Simulation summary

At the DFT (LDA) level, B1 strontium monosulfide (+2.4% axial strain along [111] at fixed cross-section) shows a directional harmonic mean hole mass ⟨1/mh*⟩⁻¹ of 0.504 mₑ, an elastic strain energy of 4.333 meV atom⁻¹ and a uniaxial stress (+ tensile, − compressive) of 2.227 GPa.
According to DFT-PBE, wurtzite AlN (space group P63mc) (+1% biaxial strain in the (0001) plane) has a directional harmonic mean hole mass ⟨1/mh*⟩⁻¹ of 0.647 mₑ, an elastic strain energy of 2.829 meV atom⁻¹ and a mean in-plane normal stress in the tension-positive convention of 4.311 GPa.
According to DFT-PBE, c-boron nitride ((110) plane strained biaxially by +3%, remaining dimensions unchanged) has a directional harmonic mean hole mass ⟨1/mh*⟩⁻¹ of 0.543 mₑ.
At the DFT-PBEsol level, boron subphosphide (B6P) (space group R-3m) (under biaxial strain of +1.2% in the (0001) plane) shows a directional harmonic mean hole mass ⟨1/mh*⟩⁻¹ of 0.710 mₑ, an elastic strain energy of 3.595 meV atom⁻¹ and a mean in-plane normal stress in the tension-positive convention of 6.254 GPa.
At the DFT-r2SCAN level, chalcopyrite lithium gallium ditelluride (at 2 GPa) shows a directional harmonic mean hole mass ⟨1/mh*⟩⁻¹ of 0.363 mₑ.
At the DFT-PBEsol level, ordered Mg0.5Zn0.5O (space group P3m1) (uniaxial strain ε = +1.5% along [0001]) (remark: doubtful) shows a directional harmonic mean hole mass ⟨1/mh*⟩⁻¹ of 0.748 mₑ.
According to DFT-PBEsol, 2H-SiC (space group P63mc) (+2.25% shear strain between [0001] and [11-20]) has a directional harmonic mean hole mass ⟨1/mh*⟩⁻¹ of 0.683 mₑ, an elastic strain energy of 2.446 meV atom⁻¹ and a σ_shear of 3.385 GPa. In the lab, unstrained SiC (α, hexagonal, P63mc) shows a hole mass of 1 m_e.
According to r2SCAN+rVV10, LiBGeO4 (space group I-4) (under biaxial strain of -0.8% in the (001) plane) (remark: doubtful) has a directional harmonic mean hole mass ⟨1/mh*⟩⁻¹ of 3.824 mₑ.
According to TPSS, cuprite red copper oxide has a directional harmonic mean hole mass ⟨1/mh*⟩⁻¹ of 0.416 mₑ. In experiments on it, the hole mass is 0.58 m_e (cyclotron resonance).
According to DFT-PBEsol, YScGa2N4 (space group P4mm) (remark: doubtful) has a directional harmonic mean hole mass ⟨1/mh*⟩⁻¹ of 0.387 mₑ.
According to DFT-r2SCAN, zinc monoxide (ZnO) (space group F-43m) has a directional harmonic mean hole mass ⟨1/mh*⟩⁻¹ of 0.503 mₑ. When ZnO (P63mc) is measured, the hole mass is 0.59 m_e (overall value).
According to PBE+D4, cubic boron monoarsenide has a directional harmonic mean hole mass ⟨1/mh*⟩⁻¹ of 0.233 mₑ.
According to LDA+SOC, wurtzite Si0.5Ge0.5 (space group P63mc) (remark: doubtful: the gap is so narrow that the bands may be inverted) has a directional harmonic mean hole mass ⟨1/mh*⟩⁻¹ of 0.160 mₑ.
According to DFT-PBEsol, ordered AlP0.5Sb0.5 (space group P-4m2) (uniaxial strain ε = -0.75% along [001]) has a directional harmonic mean hole mass ⟨1/mh*⟩⁻¹ of 0.236 mₑ, a Hill-averaged shear modulus GH of 35.97 GPa, a polycrystalline Young's modulus (Hill) of 91.74 GPa, an elastic constant C11 of 123.8 GPa and an elastic constant C12 of 29.90 GPa.
According to PBE+D3, rock-salt barium monosulfide (space group Fm-3m) (under biaxial strain of +1% in the (001) plane) has a directional harmonic mean hole mass ⟨1/mh*⟩⁻¹ of 0.560 mₑ, an elastic strain energy of 2.111 meV atom⁻¹ and a mean in-plane normal stress in the tension-positive convention of 1.003 GPa.
At the PBE+D3(BJ) level, CuAu-ordered Ga0.5Al0.5N (under biaxial strain of +2.4% in the (001) plane) (remark: doubtful) shows a directional harmonic mean hole mass ⟨1/mh*⟩⁻¹ of 0.549 mₑ.
According to AM05, K4HI3 (space group Pm-3m) (remark: doubtful) has a directional harmonic mean hole mass ⟨1/mh*⟩⁻¹ of 5.284 mₑ.
According to DFT-PBEsol, NbN (space group I41md) (remark: doubtful: the gap is so narrow that the bands may be inverted) has a directional harmonic mean hole mass ⟨1/mh*⟩⁻¹ of 0.834 mₑ.
At the DFT (LDA) level, rock-salt SrO (space group Fm-3m) (+2.25% biaxial strain in the (001) plane) shows a directional harmonic mean hole mass ⟨1/mh*⟩⁻¹ of 0.795 mₑ, an elastic strain energy of 10.76 meV atom⁻¹ and a mean in-plane normal stress in the tension-positive convention of 4.574 GPa.
According to DFT-PBEsol, TiNiSi (space group F-43m) has a directional harmonic mean hole mass ⟨1/mh*⟩⁻¹ of 1.139 mₑ, a Hill-averaged shear modulus GH of 100.4 GPa, a polycrystalline Young's modulus (Hill) of 252.0 GPa, an elastic constant C11 of 289.2 GPa and an elastic constant C12 of 112.0 GPa.
At the GFN1-xTB (tight binding) level, zinc-blende BP (space group F-43m) (+1.5% biaxial strain in the (110) plane) shows a directional harmonic mean hole mass ⟨1/mh*⟩⁻¹ of 0.234 mₑ, an elastic strain energy of 6.557 meV atom⁻¹ and a mean in-plane normal stress in the tension-positive convention of 5.700 GPa.
At the DFT (LDA) level, sodium antimony hexafluoride (NaSbF6) (space group Fm-3m) (at 3 GPa) (remark: doubtful) shows a directional harmonic mean hole mass ⟨1/mh*⟩⁻¹ of 3.614 mₑ.
At the DFT-PBEsol level, B2NP (space group I-42d) (+0.5% biaxial strain in the (110) plane) shows a directional harmonic mean hole mass ⟨1/mh*⟩⁻¹ of 0.653 mₑ, a Hill-averaged shear modulus GH of 221.8 GPa, a polycrystalline Young's modulus (Hill) of 506.0 GPa, an elastic strain energy of 0.784 meV atom⁻¹ and a mean in-plane normal stress in the tension-positive convention of 3.042 GPa.
At the DFT-PBEsol level, rock-salt lead monoselenide (uniaxial strain ε = +3% along [001]) (remark: doubtful: the gap is so narrow that the bands may be inverted) shows a directional harmonic mean hole mass ⟨1/mh*⟩⁻¹ of 0.099 mₑ. As measured, unstrained PbSe (halite, Fm-3m) has a hole mass of 0.34 m_e.